{"compound": "In4AlN2As3", "space_group": "R3m", "method": "BLYP", "theoretical band gap [eV]": 0.0}
{"compound": "MgHf2Rh4Zn", "space_group": "R-3m", "system": "neutral Rh-on-Zn antisite, 32-atom cell", "method": "TM", "remark": "doubtful", "density of states within about 0.4 eV of the Fermi level [states/eV per atom]": 0.374}
{"compound": "SnPbTe2", "system": "thin (11-20)-oriented layer, about 9 Å thick ({110} on the underlying cubic axes)", "method": "DFT-PBEsol", "electron affinity [eV]": 4.0}
{"compound": "SnNi2Pd2Ge", "space_group": "P-1, triclinic", "method": "DFT-PBEsol", "volume [Å³ per atom]": 14}
{"compound": "Sc4As2PSe", "space_group": "P4/mmm", "method": "AM05", "remark": "doubtful: it includes the strain energy of another functional's geometry", "formation energy [eV per atom]": -1.6}
{"compound": "BeCdSSe", "space_group": "P3m1", "system": "neutral S interstitial, 36-atom cell, from the pure elements", "method": "DFT (r2SCAN)", "formation energy [eV]": 0.1}
{"compound": "AlPt2MgCa", "space_group": "I-4m2, tetragonal", "method": "DFT-PBEsol", "volume [Å³ per atom]": 19}
{"compound": "BaCaBiBr", "space_group": "R-3m", "system": "(10-11) surface, 13.5 Å film", "method": "r2SCAN+rVV10", "surface energy [J/m²]": 0.6}